Formula & Case & Theory & Remark & Result \\
\hline
reaction HF + GeHF3 → GeF4 + H2 in aqueous solution & undissociated solutes at 1 mol L⁻¹ in pure water, no explicit solvent molecules & ωB97M-V/SMD//B3LYP-D4 & checked against only a few measurements; the continuum hydrates HF too weakly & reaction Gibbs energy Δ_rG at 25 °C 13.6 kJ mol⁻¹; electronic energy change of the reaction 18.1 kJ mol⁻¹ \\
aqueous reaction between Ti(OH)3(OHf(OH)3) and H3PO4 that yields P(O)(OH)2(OHf(OH)3) plus Ti(OH)4 & undissociated solutes at 1 mol L⁻¹ in pure water, no explicit solvent molecules & DLPNO-CCSD(T)/CBS//B3LYP-D4 plus ωB97M-V/SMD solvation & checked against only a few measurements & reaction Gibbs energy Δ_rG at 25 °C -2.3 kJ mol⁻¹ \\
reaction H2O + GeH(GeH3)3 → GeH4 + GeH(OH)(GeH3)2 in aqueous solution & undissociated solutes at 1 mol L⁻¹ in pure water, no explicit solvent molecules & PBE0-D3(BJ)/SMD//B3LYP-D4 & checked against only a few measurements & reaction Gibbs energy Δ_rG at 25 °C 26.7 kJ mol⁻¹ \\
the aqueous reaction H3PO4 + Zn(OH)(OGa(OH)2(H2O))(H2O)2 → P(O)(OH)2(OGa(OH)2(H2O)) + Zn(OH)2(H2O)2 & undissociated molecules at 1 mol/L in pure water, no explicit solvent & PBE0-D3(BJ)/SMD//B3LYP-D4 & checked against only a few measurements & reaction Gibbs energy Δ_rG at 25 °C 31.7 kJ mol⁻¹ \\
reaction CH3C(O)OOH + SiF(GeH3)3 → CH3COOH + SiF(GeH3)2(OGeH3) in aqueous solution & undissociated solutes at 1 mol L⁻¹ in pure water, no explicit solvent molecules & ωB97M-V/SMD//B3LYP-D4 & checked against only a few measurements & reaction Gibbs energy Δ_rG at 25 °C -452.2 kJ mol⁻¹; electronic energy change of the reaction -457.9 kJ mol⁻¹ \\
reaction H2O + SiH(OH)2(GeH3) → Si(OH)3(GeH3) + H2 in aqueous solution & undissociated solutes at 1 mol L⁻¹ in pure water, no explicit solvent molecules & ωB97M-V/SMD//B3LYP-D4 & checked against only a few measurements & reaction Gibbs energy Δ_rG at 25 °C -90.4 kJ mol⁻¹; electronic energy change of the reaction -77.1 kJ mol⁻¹ \\
aqueous reaction H14F2Si10 (SMILES F[Si]1(F)[SiH]2[SiH2][SiH]3[SiH2][SiH]([SiH2]2)[SiH2][SiH]1[SiH2]3) + H2O2 → H14F2OSi10 (SMILES F[Si]1(F)O[SiH]2[SiH2][SiH]3[SiH2][SiH]([SiH2]2)[SiH2][SiH]1[SiH2]3) + H2O & undissociated solutes at 1 mol L⁻¹ in pure water, no explicit solvent molecules & LC-ωPBE-D3(BJ)/SMD//B3LYP-D4 & checked against only a few measurements & reaction Gibbs energy Δ_rG at 25 °C -508.3 kJ mol⁻¹ \\
the aqueous reaction H7FO12Si8 (SMILES F[Si]12O[SiH]3O[SiH]4O[SiH]5O[SiH](O3)O[SiH](O[SiH](O5)O[SiH](O4)O1)O2) + H2O → H9FO13Si8 (SMILES O[SiH]1O[SiH]2O[SiH]3O[SiH](O1)O[SiH]1O[SiH](O3)O[SiH](O2)O[Si](O)(F)O1) & undissociated molecules at 1 mol/L in pure water, no explicit solvent & ωB97M-V/SMD//B3LYP-D4 & checked against only a few measurements & reaction Gibbs energy Δ_rG at 25 °C 19.6 kJ mol⁻¹; electronic energy change of the reaction -9.6 kJ mol⁻¹ \\
aqueous reaction H8N4Si2 (SMILES N[Si]1(N)N[SiH2]N1) + H2O → Si(OH)(NH2)2(NHSiH2NH2) & undissociated solutes at 1 mol L⁻¹ in pure water, no explicit solvent molecules & LC-ωPBE-D3(BJ)/SMD//B3LYP-D4 & checked against only a few measurements & reaction Gibbs energy Δ_rG at 25 °C -84.6 kJ mol⁻¹ \\
reaction H2O2 + Sn(OH)3(OGa(OH)2(H2O)) → Ga(OH)2(OOH)(H2O) + Sn(OH)4 in aqueous solution & undissociated solutes at 1 mol L⁻¹ in pure water, no explicit solvent molecules & ωB97M-V/SMD//B3LYP-D4 & checked against only a few measurements & reaction Gibbs energy Δ_rG at 25 °C 8.4 kJ mol⁻¹; electronic energy change of the reaction 30.5 kJ mol⁻¹ \\
reaction HF + Sn(OH)3(NHSn(OH)3) → Sn(OH)3(NH2) + SnF(OH)3 in aqueous solution & undissociated solutes at 1 mol L⁻¹ in pure water, no explicit solvent molecules & ωB97M-V/C-PCM//B3LYP-D4 & checked against only a few measurements & reaction Gibbs energy Δ_rG at 25 °C -39.3 kJ mol⁻¹ \\
reaction H2O2 + Si2H6 → H2O + SiH2(OH)(SiH3) in aqueous solution & undissociated solutes at 1 mol L⁻¹ in pure water, no explicit solvent molecules & DLPNO-CCSD(T)/CBS//B3LYP-D4 plus ωB97M-V/SMD solvation & checked against only a few measurements & reaction Gibbs energy Δ_rG at 25 °C -417.8 kJ mol⁻¹ \\
solution-phase process H2O2 + [Si(OH)(BH3)(SiH3)2]⁻ → H2O + [Si(OH)(BH3)(SiH3)(OSiH3)]⁻ (solvent: water) & undissociated solutes at 1 mol L⁻¹ in pure water, no explicit solvent molecules & ωB97M-V/SMD//B3LYP-D4 & checked against only a few measurements & reaction Gibbs energy Δ_rG at 25 °C -522.6 kJ mol⁻¹; electronic energy change of the reaction -539.8 kJ mol⁻¹ \\
reaction H2O + Si(OH)3(AsH2) → Si(OH)4 + AsH3 in aqueous solution & undissociated solutes at 1 mol L⁻¹ in pure water, no explicit solvent molecules & PBE0-D3(BJ)/SMD//B3LYP-D4 & checked against only a few measurements & reaction Gibbs energy Δ_rG at 25 °C -78.5 kJ mol⁻¹ \\
the aqueous reaction H2O + Ge(OH)3(OSiH3) → SiH3(OH) + Ge(OH)4 & undissociated molecules at 1 mol/L in pure water, no explicit solvent & ωB97M-V/SMD//B3LYP-D4 & checked against only a few measurements & reaction Gibbs energy Δ_rG at 25 °C 0.3 kJ mol⁻¹; electronic energy change of the reaction 11.6 kJ mol⁻¹ \\
reaction H2O2 + GeHF3 → H2O + GeF3(OH) in aqueous solution & undissociated solutes at 1 mol L⁻¹ in pure water, no explicit solvent molecules & LC-ωPBE-D3(BJ)/SMD//B3LYP-D4 & checked against only a few measurements & reaction Gibbs energy Δ_rG at 25 °C -351.0 kJ mol⁻¹ \\